DFT results

## BaFeRhO6 [P312], at 3 gigapascals
MACE-MPA-0 (machine-learned potential) results
volume: 14.7 Å³/atom